{"formula": "Cs4Na2Li2Te3Se", "sg": "Fmm2", "xc": "r2SCAN", "mean electronic dielectric constant ε∞": 4.018, "static refractive index n(0) averaged over directions": 2.004}
{"formula": "Ba5CaSr2Ta4O18", "sg": "P-6", "xc": "r2SCAN", "mean electronic dielectric constant ε∞": 3.674, "static refractive index n(0) averaged over directions": 1.917, "ne − no": -0.086}
{"formula": "NaLiCdO2", "sg": "P3m1", "case": "(11-20) in-plane biaxial strain of -1.5%", "xc": "LDA", "remark": "doubtful", "mean electronic dielectric constant ε∞": 4.583, "static refractive index n(0) averaged over directions": 2.141}
{"formula": "InGaV2O8", "sg": "C2/m", "xc": "PBEsol", "mean electronic dielectric constant ε∞": 4.297, "average κL at 300 K [W m⁻¹ K⁻¹]": 9.468, "average lattice thermal conductivity of the isotopically pure crystal at 300 K [W m⁻¹ K⁻¹]": 9.491, "static refractive index n(0) averaged over directions": 2.073}
{"formula": "Mg2Cd4S3Se3", "sg": "P3m1", "case": "(0001) in-plane biaxial strain of +2%", "xc": "r²SCAN+D3(BJ)-ATM", "mean electronic dielectric constant ε∞": 5.199, "static refractive index n(0) averaged over directions": 2.280}
{"formula": "TaIrSi", "sg": "F-43m", "xc": "AK13", "mean electronic dielectric constant ε∞": 16.57, "static refractive index n(0) averaged over directions": 4.070, "ne − no": 0.000}
{"formula": "Cs2TiIBr4Cl", "sg": "I4mm", "xc": "r2SCAN", "mean electronic dielectric constant ε∞": 3.639, "static refractive index n(0) averaged over directions": 1.908}
{"formula": "In2H2O2SeS", "sg": "Pm", "xc": "r2SCAN", "mean electronic dielectric constant ε∞": 4.675, "static refractive index n(0) averaged over directions": 2.162}
{"formula": "KBiO2", "sg": "C2/c", "xc": "PBEsol", "mean electronic dielectric constant ε∞": 4.391, "static refractive index n(0) averaged over directions": 2.096}
{"formula": "CsAcSeS", "sg": "P2/m", "xc": "r²SCAN+D3(BJ)-ATM", "mean electronic dielectric constant ε∞": 4.322, "static refractive index n(0) averaged over directions": 2.079}
{"formula": "rocksalt BaO", "case": "(001) in-plane biaxial strain of +2.4%", "xc": "r2SCAN", "mean electronic dielectric constant ε∞": 3.855, "static refractive index n(0) averaged over directions": 1.963, "ne − no": 0.026, "experiment": "unstrained BaO (Fm-3m): electronic permittivity 3.9 (square of refractive index); unstrained BaO (rock-salt, Fm-3m): refractive index 1.98 (at 589 nm)"}
{"formula": "Ca3GeF2", "sg": "Cmcm", "case": "same cell size and shape as Ca3SnF2", "xc": "r2SCAN", "remark": "doubtful", "mean electronic dielectric constant ε∞": 9.650, "static refractive index n(0) averaged over directions": 3.107}
{"formula": "PtSn3S7Se", "sg": "R3m", "xc": "PBEsol", "remark": "doubtful", "mean electronic dielectric constant ε∞": 8.300, "average κL at 300 K [W m⁻¹ K⁻¹]": 7.921, "300 K lattice thermal conductivity (LTC) transverse to the c axis [W m⁻¹ K⁻¹]": 6.743, "c-axis lattice thermal conductivity at 300 K [W m⁻¹ K⁻¹]": 10.28, "average lattice thermal conductivity of the isotopically pure crystal at 300 K [W m⁻¹ K⁻¹]": 8.063, "static refractive index n(0) averaged over directions": 2.881}
{"formula": "TiGeO4", "sg": "I-4m2", "case": "-2.4% biaxial strain in the (110) plane", "xc": "r²SCAN+D3(BJ)", "mean electronic dielectric constant ε∞": 4.843, "static refractive index n(0) averaged over directions": 2.201}
{"formula": "AgMg2GaTe4", "sg": "I-42m", "xc": "PBEsol", "remark": "doubtful", "mean electronic dielectric constant ε∞": 8.016, "average κL at 300 K [W m⁻¹ K⁻¹]": 2.649, "300 K lattice thermal conductivity (LTC) transverse to the c axis [W m⁻¹ K⁻¹]": 2.735, "c-axis lattice thermal conductivity at 300 K [W m⁻¹ K⁻¹]": 2.475, "average lattice thermal conductivity of the isotopically pure crystal at 300 K [W m⁻¹ K⁻¹]": 2.679, "static refractive index n(0) averaged over directions": 2.831}
{"formula": "K2MgGeSe2S2", "sg": "C2", "xc": "r2SCAN", "mean electronic dielectric constant ε∞": 4.322, "static refractive index n(0) averaged over directions": 2.079}
{"formula": "Ba2Lu2O5", "sg": "P4/mmm", "case": "(001) in-plane biaxial strain of +1.5%", "xc": "r2SCAN", "mean electronic dielectric constant ε∞": 4.007, "static refractive index n(0) averaged over directions": 2.002, "ne − no": 0.037}
{"formula": "CaSc2SnO6", "sg": "R3", "xc": "HLE16", "mean electronic dielectric constant ε∞": 4.019, "static refractive index n(0) averaged over directions": 2.005, "ne − no": -0.070}
{"formula": "NaYBi2O6", "sg": "R3", "xc": "r2SCAN", "remark": "doubtful", "mean electronic dielectric constant ε∞": 5.974, "static refractive index n(0) averaged over directions": 2.444}
{"formula": "KNa2AsS4", "sg": "I-42m", "xc": "PBEsol", "mean electronic dielectric constant ε∞": 3.948, "static refractive index n(0) averaged over directions": 1.987}
{"formula": "CaAg2Se2", "sg": "P-3m1", "xc": "AK13", "mean electronic dielectric constant ε∞": 6.212, "static refractive index n(0) averaged over directions": 2.492}
{"formula": "BeCdSe2", "sg": "Cm", "case": "at 1 GPa", "xc": "AK13", "mean electronic dielectric constant ε∞": 5.524, "static refractive index n(0) averaged over directions": 2.350}
{"formula": "Ca2MgTe2S", "sg": "Immm", "xc": "r²SCAN+D4", "mean electronic dielectric constant ε∞": 5.762, "static refractive index n(0) averaged over directions": 2.400}
{"formula": "CsKLuInCl6", "sg": "R3", "xc": "r²SCAN+D3(BJ)", "mean electronic dielectric constant ε∞": 2.913, "static refractive index n(0) averaged over directions": 1.707, "ne − no": -0.028}